Computed values

formula & system & functional & remark & zero-point energy correction to the activation energy from the adsorbed state [eV] & ZPE correction to the transition state energy, referenced to the separated reactants [eV] & ZPE correction to the adsorption energy of the unreacted adsorbed state [eV] & change in the reaction energy on including ZPE, for separated reactants going to separated products [eV] \\
\hline
Si(111), with one H on each top Si atom & reaction Si-H* + MoO2Cl2 → Si-MoO2Cl* + HCl (ligand exchange on a hydrogen-ended surface), 1.15 nm² cell & r2SCAN+rVV10 & - & -0.09 & -0.08 & 0.01 & -0.05 \\
a-SiO$_{2}$ with 4.1 OH/nm² & reaction O-SiHCl2* + H2O → O-SiHCl(OH)* + HCl (co-reactant's ligand exchange; following O-H* + SiHCl3 → O-SiHCl2* + HCl; the grafted Si is bonded to one O of the surface), 1.45 nm² cell & r2SCAN+rVV10 & one patch of a glass that a learned potential made & 0.03 & 0.12 & 0.10 & -0.02 \\